Simulation summary

Ca2Mg2Se3S (Amm2) | HSE06 hybrid DFT | average bond length from Se to its 5 closest atoms 2.822 Å